DFT results

We ran GGA-PBEsol on t-Hf0.5Zr0.5O2 (space group P42/nmc) co-doped with 6.25% La and 6.25% Gd on cation sites plus 3.12% compensating V_O per O site (σ = 0, single SQS configuration, Hf14Zr14La2Gd2O62) (remark: the same calculation in r2SCAN+rVV10 missed its lab check) and found that its relative energy with respect to the ferroelectric Pca2_1 phase is -18.4 meV per formula unit. When the vacancy-vacancy pair (V_O–V_O) in monoclinic HfO2 [No. 14] (at O sites with 4 Hf neighbors (average 2.20 Å) and 4 Hf neighbors (average 2.20 Å), spin moment 1 μB in the -1 charge state and 0 μB in the -2 charge state) is calculated with HSE (remark: the spin is unsure; such energies were too low in their lab check), the E_opt (vertical), electron photoionization to the conduction band from charge -2 is 1.04 eV. When α-In2Se3-structured In2S3 bilayer, back to back with the fourfold sides outermost, AbBcA BaCcB → AbBcA CbAaC sliding (under -4% biaxial strain, stacking listed bottom to top, anions in uppercase) is calculated with rev-vdW-DF2 (remark: not checked against measurements; a layer's own planes slip at some shifts, so it may keep its form only by symmetry; this method probably binds layers somewhat too strongly; a change to the β form may be easier than sliding), the sliding barrier ΔE is 16.77 meV per unit cell and the sliding energy barrier per unit area is 1.388 meV/Å². We ran HISS on an interstitial H defect in the near-interface region of an amorphous Al2O3/bixbyite In2O3(001) stack (7.3 Å into the bixbyite In2O3 from interface 1, bonded to 1 O at charge +1, bonded to 2 In at charge -1, Fermi level at the VBM of bixbyite In2O3, against H2 molecules) (remark: one site in one model; its depth differs with its charge; not checked against measurements) and found that its defect formation energy in charge state +1 is -3.31 eV. When an O atom (bonded to 2 Ga; 1.54 Å from the defect) at interstitial H (charge +1; as a hydroxyl; nearest metals Ga at 2.4 Å, Ga at 2.5 Å, In at 2.5 Å, Ga at 2.7 Å and Ga at 3.3 Å) in indium gallium oxide (amorphous, 1 In per 5 Ga) is calculated with LAK on r2SCAN geometries (remark: such values missed their lab check; a learned potential made the glass), the nuclear quadrupole coupling constant C_Q of ¹⁷O is -4.65 MHz. We ran HSE06+D3(BJ) on a regular O atom near the interface of amorphous Al2O3 on SnO(001) (1.5 Å into the amorphous Al2O3 from interface 2, total charge +1, reaction: O-H → H on another O, sought towards the channel's middle) (remark: one path at one site in one model; not checked against measurements) and found that its energy barrier from the initial state to the transition state is 1.61 eV, its reverse reaction barrier is 1.78 eV and its energy of the final state relative to the initial state is -0.18 eV. We ran HSE on a Fe dopant on a Ge site in rutile GeO2 (charge 0, spin 1, about D2h symmetry, nucleus: O with 1 Fe at 1.87 Å and 2 Ge at 1.87 to 1.91 Å, 1.87 Å from the atom with the most spin, mean of 4 alike) and found that its smallest-magnitude principal value of the ¹⁷O hyperfine tensor is 1.32 MHz, its ¹⁷O principal hyperfine coupling constant (middle by magnitude) is 8.44 MHz, its principal component of A(¹⁷O) with the largest absolute value is -12.9 MHz and its core-polarisation term of the isotropic ¹⁷O HFCC is 0.89 MHz. We ran r2SCAN+rVV10 on chromium substituting for gallium at the 180-degree domain wall on (21-30) in wurtzite GaN (kinked IDB*, kink spacing 2½ cells, migrating by kink motion, charge state 0, one defect per 87 Å² of wall) (remark: not checked against measurements) and found that its easier-direction activation barrier for a domain-wall step across the defect is 0.953 eV, its domain-wall step barrier through the defect, harder direction is 0.967 eV, its overall migration barrier of the domain wall past the defect in the easier direction is 1.423 eV, its overall energy barrier for the domain wall to pass the defect, harder direction is 1.424 eV and its energy barrier for moving the defect-free domain wall over the same wall area is 1.138 eV. We ran r²SCAN on W_Ga with added H near the a-Al2O3/a-InGa3Zn2O8 interface (z = 0.6 Å into amorphous InGa3Zn2O8, with z = 0 at interface 1) (remark: one site in one model; includes a wider rearrangement of the stack; an unsure charge correction; the passivant doesn't stay bonded at the defect; its depth differs with its charge; not checked against measurements) and found that its binding energy (positive if bound) relative to interstitial H 5.5 Å into the amorphous InGa3Zn2O8, Fermi level at the VBM of amorphous InGa3Zn2O8 is -0.08 eV, its energy to release H to an interstitial site 5.5 Å into amorphous InGa3Zn2O8, Fermi level at mid-gap of amorphous InGa3Zn2O8 is -0.08 eV and its EB, positive when bound, relative to interstitial H 5.5 Å deep in amorphous InGa3Zn2O8, EF = E_CBM of amorphous InGa3Zn2O8 is -0.08 eV. We ran r2SCAN+rVV10//rev-vdW-DF2 on the surface reaction CH3CH2OH_ads → CH3CH2O_ads + H_ads on Ru(0001) with 9.8 × 10¹⁴ cm⁻² of preadsorbed O (supercell area of 1.02 nm²) (remark: the same calculation in rev-vdW-DF2 missed its lab check on clean surfaces' barriers) and found that its Ea from the adsorbed reactant is 1.34 eV, its reverse activation barrier from the separately adsorbed products is 0.98 eV and its ΔETS relative to the clean surface (gas-phase reference for both) is 0.16 eV. We ran PBEsol on HSE06 geometries on a vanadium dopant on a Si site paired with a C self-interstitial in 4H-SiC [No. 186] (4H polytype, charge +1, spin 1, on the quasi-cubic site of Si, about C3v symmetry, nucleus: C with 4 Si at 1.85 to 1.89 Å, 3.89 Å from the atom with the most spin, mean of 6 alike) (remark: the ground state is unsure) and found that its isotropic ¹³C hyperfine coupling constant is 3.71 MHz, its axial component b of the carbon-13 hyperfine tensor (A∥ = a + 2b) is 0.85 MHz and its site spin magnetisation (Voronoi-cell integration) is 0.014 electrons. When a free-standing [110] NW (diameter 0.6 nm) of HfN [No. 225] (8 atoms/cell, cell formula Hf4N4) is calculated with r²SCAN (remark: magnetic here, unlike the bulk, perhaps spuriously), the mean bond-length relaxation (d_relaxed − d_ideal)/d_ideal from the ideal cut is -4.5 % and the maximum wire width measured from nucleus to nucleus is 5.0 Å. We ran RPBE on r2SCAN+rVV10 geometries on single Sc atom on free-standing ML 1H-MoSe2 with a pair of nearest-neighbour vacant Se columns (remark: the same calculation in r2SCAN+rVV10 missed its lab check) and found that its depth of the deepest binding site below the free-atom energy (positive if bound) is 4.82 eV, its energy at the top of the pass-through barrier, relative to the atom far from the sheet is -3.27 eV, its relative energy of the deepest site (zero: adatom on pristine sheet) is -3.52 eV and its saddle-point energy for permeation through the sheet, relative to an adatom on the pristine sheet is -1.97 eV. When (111) cleavage through a layer of substitutional Ge on Si sites in CoSi2 [No. 225] (CaF2-type structure, Ge areal density 2.05 nm⁻² or 1 per 4 in-plane primitive cells, neutral supercell, cut between layers spaced 1.53 Å, Si outermost on both faces) is calculated with PBEsol on rescaled r2SCAN geometries (remark: not checked against measurements), the segregation energy per Ge atom from the bulk to the relaxed fracture surface (negative for an embrittler) is -0.68 eV, the relaxed (W_sep − W_sep,pure)/W_sep,pure is -6.5 % and the ideal work of separation to form two relaxed surfaces is 3.20 J/m^2. When Si2H6* → 2 SiH3* over Si-terminated NiSi2(111) bearing 5.2 CH2CHCH2 per nm² (supercell area of 1.15 nm²) is calculated with harmonic transition-state theory on optB88-vdW//rev-vdW-DF2 (remark: the same calculation in rev-vdW-DF2 missed its lab check on clean surfaces' barriers; the surface itself rearranges; the layer rearranges into a lower form than its reference; the layer has a lower arrangement that the search missed; counts from the reactant's rearranged layer; the search may have missed a lower arrangement of the layer; no saddle, and the path may rise further), the log10(k1/s⁻¹), forward step, T = 200 °C is -15.7, the log10(k1/s⁻¹), forward step, T = 300 °C is -10.4 and the log10(k1/s⁻¹), forward step, T = 400 °C is -6.6. When the O atom (of those within 4 Å) whose 1s level changes most at an O vacancy (charge 0) in amorphous In-Ga-Zn oxide (In:Ga:Zn = 3:2:1) is calculated with LAK ΔSCF on r2SCAN geometries (remark: not checked against measurements; a learned potential made the glass; some sites may ionize in a larger cell; some sites aren't minima in HSE06; some sites include a lasting rearrangement of the glass), the mean O 1s core-level binding-energy shift over 32 sites (relative to the O mean in the defect-free film) is -0.09 eV, the XPS binding-energy shift of O 1s from the oxygen average in the defect-free film (lowest value among 32 sites) is -1.25 eV, the Eb(O 1s, highest of 32 sites) − Eb(O 1s, defect-free film mean) is 0.83 eV, the 1σ of the O 1s CLS (N = 32 sites) is 0.43 eV, the average O 1s BE shift for the 7 sites with 2 In and 1 Ga nearest neighbors (vs. the O mean in the defect-free film) is -0.05 eV and the average O 1s chemical shift for oxygen bonded to 3 In (3 sites, relative to the mean oxygen binding energy in the defect-free film) is -0.33 eV. When an O atom (in C2H4O; bonded to C, and to Ti of the surface) of reacted MeCHO (turned into C2H5O2 (with OH from the slab, on Ti)) on anatase TiO2(001) hydroxylated to 4.7 terminal OH groups/nm² (areal coverage of 0.78 per square nanometer) is calculated with r2SCAN on r2SCAN+rVV10 geometries (remark: the real surface's full reconstruction is left out; other products may be lower), the Bader effective charge of oxygen in the ground state is -1.12 e, the O Bader charge (core-hole state, incl. hole charge) is -0.69 e and the Bader electrons gained by the adsorbate upon core-hole creation (overestimates the charge transfer) is 0.45. When the ligand transfer Cl* + Ga(CH3)3 → CH3* + GaCl(CH3)2, which hands CH3 to a top Mg atom (originally bonded to 5 Cl) on MgCl2(10-14) facet (1.56 nm² supercell) is calculated with r2SCAN+rVV10 (remark: this method missed its lab check on barriers; no saddle was found), the activation barrier relative to the adsorbed state is 1.97 eV and the overall barrier including desorption (largest rise from any state to a later one) is 1.97 eV. We ran LAK on r2SCAN geometries on an O atom (bonded to 1 In and 2 Zn at 1.92 to 2.07 Å) in non-crystalline In–Ga–Zn oxide with [In]:[Ga]:[Zn] = 1:1:4 (defect-free quenched configuration #6) (remark: such values missed their lab check; a learned potential made the glass; the sign means little, as η is near 1) and found that its nuclear quadrupole coupling constant C_Q of ¹⁷O is 2.58 MHz. When Mo on Al's site in wurtzite AlN [P63mc] (charge 0, spin 1/2, about Cs symmetry, nucleus: Al with 4 N at 1.87 to 1.91 Å, 2.84 Å from the atom with the most spin, mean of 2 alike) is calculated with HSE (remark: the ground state is unsure; the isotropic part lacks core polarization), the isotropic component of the aluminum-27 hyperfine interaction is 18.1 MHz and the ²⁷Al anisotropic hyperfine constant b (A∥ = a + 2b) is 0.81 MHz. We ran r2SCAN + defect scattering theory on the rearranged defect that replaces one Ti with B in TiSi2 [No. 63] (remark: not checked against measurements; less reliable, as a host atom has left its site) and found that its orientationally averaged specific residual resistivity (dilute limit) is 73.4 μΩ cm per at.%, its Δρ0,a/c in the dilute limit is 54.1 μΩ cm per at.%, its b-axis residual resistivity per atomic percent in the dilute limit is 121 μΩ cm per at.% and its specific residual resistivity along the c axis (dilute limit) is 45.0 μΩ cm per at.%. We ran r²SCAN on a Zn atom (bonded to 4 O; to 5 O without the defect; 2.06 Å from the defect) at an O vacancy (charge 0; the missing O was bonded to 2 In and 2 Zn; nearest metals Zn at 1.8 Å, In at 1.9 Å, Zn at 2.1 Å, In at 2.4 Å and Ga at 3.4 Å) in non-crystalline In–Ga–Zn oxide with [In]:[Ga]:[Zn] = 4:2:3 (remark: not checked against measurements; a learned potential made the glass; with the core hole its sign may differ) and found that its initial-state Zn 1s core-level shift (CLS) from the mean Zn binding energy in the defect-free film is 0.08 eV and its initial-state Zn 1s core-level binding energy shift relative to the same atom in the defect-free structure is 0.94 eV. When an O atom (bonded to 1 In and 2 Ga; 2.84 Å from the defect) at an O vacancy holding one H (charge -1; as H on metal; the missing O was bonded to 1 In, 2 Ga and 1 Zn; nearest metals Ga at 1.6 Å, Ga at 1.8 Å, Zn at 2.5 Å, In at 2.8 Å and Ga at 3.3 Å) in non-crystalline In–Ga–Zn oxide with [In]:[Ga]:[Zn] = 2:3:1 is calculated with r²SCAN (remark: not checked against measurements; a learned potential made the glass; metals trap two of the electrons, and in HSE06 such forms are almost never as stable as charge +1; without the cell's charged background, about 0.2 eV higher per unit of positive charge; with the core hole its sign may differ), the initial-state O 1s core-level shift (CLS) from the mean O binding energy in the defect-free film is -0.54 eV and the initial-state O 1s core-level binding energy shift relative to the same atom in the defect-free structure is 0.03 eV. We ran DD-PBE0 on HSE06 geometries on the Si-vacancy pair (Si_B–V_N) in cubic BN (charge 0, spin 1, about C3v symmetry, nucleus: N with 4 B at 1.54 to 1.57 Å, 2.8 Å from the atom with the most spin, mean of 6 alike) (remark: the sign means little, as η is near 1) and found that its ¹⁴N quadrupole coupling constant e²qQ/h is 0.21 MHz. We ran r²SCAN on a free-standing [2-1-10] NW (diameter 1.08 nm) of Ta2N [No. 164] (21 atoms/cell, cell formula Ta14N7) (remark: magnetic here, unlike the bulk, perhaps spuriously) and found that its mean bond-length relaxation (d_relaxed − d_ideal)/d_ideal from the ideal cut is -1.6 % and its maximum wire width measured from nucleus to nucleus is 10.5 Å. When the Li-Si pair (Li_Ga–Si_Ga) in beta-Ga2O3 [No. 12] (charge +1, spin 1, on the Ga site with 4 O at a mean 1.84 Å and the Ga site with 4 O at a mean 1.84 Å, about C1 symmetry, nucleus: Ga with 6 O at 1.91 to 2.09 Å, 2.0 Å from the atom with the most spin) is calculated with PBEsol on HSE06 geometries (remark: the sign means little, as η is near 1), the ⁶⁹Ga quadrupolar coupling constant CQ is -15.5 MHz. When the reaction SiHOC(CF3)(CHC(CF3)(O))* → hfac* + SiH* on Rh(100) (hfac: hexafluoroacetylacetonate) is calculated with r2SCAN+rVV10//rev-vdW-DF2 (remark: not checked against measurements), the reaction energy with each species adsorbed separately is -0.47 eV. When the reaction Ir(EtCp)(cod)* → Ir(cyclo[CH2CH2CHCHCH2CHCHCH])(EtCp)* + H* on Ir(100) (cod: 1,5-cyclooctadiene) is calculated with RPBE//rev-vdW-DF2 (remark: the reactant is unbound in this method, so this means little), the Ea from the adsorbed reactant is 0.75 eV. We ran HSE06 on r2SCAN geometries on a Ga atom (with a share of the trapped electrons; neighbours O at 1.88, 1.92 and 1.94 Å; nearest metal Ga at 2.56 Å; 1.84 Å from the defect) at an O vacancy holding one H (charge -1; as H on metal; the missing O was bonded to 3 Ga and 1 Zn; nearest metals Ga at 1.5 Å, Ga at 1.8 Å, Zn at 2.2 Å, Ga at 2.4 Å and Zn at 3.4 Å) in non-crystalline In–Ga–Zn oxide with [In]:[Ga]:[Zn] = 1:4:1 (remark: such values missed their lab check; a learned potential made the glass; it may ionize in a larger cell; metals trap two of the electrons, and in HSE06 such forms are almost never as stable as charge +1) and found that its C_Q(⁷¹Ga) is 27.0 MHz and its EFG asymmetry parameter η is 0.57. We ran ωB97X-D3(BJ) on the product complex of the gas-phase protolysis Co(acac)2 + HI → Co(acac)I + Hacac (quartet; Hacac: acetylacetone (enol), acac: acetylacetonate) and found that its entropy change from the isolated reactants at 298 K and 1 bar is -127.4 J/(mol K), its Hirshfeld fragment charge (first reactant) is 0.19 e and its spin density summed over the first reactant's atoms is 2.90. We ran r2SCAN on HSE06 geometries on the Ge-Y pair (Ge_La–Y_La) in A-La2O3 (charge 0, spin 1/2, about Cs symmetry, nucleus: La with 7 O at 2.38 to 2.78 Å, 3.93 Å from the atom with the most spin, mean of 2 alike) (remark: this charge is never the stable one) and found that its site spin magnetisation (Voronoi-cell integration) is 0.005 electrons. We ran r2SCAN+rVV10 with HSE06 band edges on interstitial Mn in trigonal Te [P3121] (remark: an unsure finite-size correction; a lower state may be missing; unreliable, as a larger cell changes the relaxation energy greatly; this method missed its lab check on levels) and found that its Franck–Condon shift for hole capture at charge +1 is 0.37 eV.